Calculated properties

Task: estimate the GAM result for PdCo2B in Cmcm, no. 63 (remark: doubtful).
Answer: volume 10 A^3/atom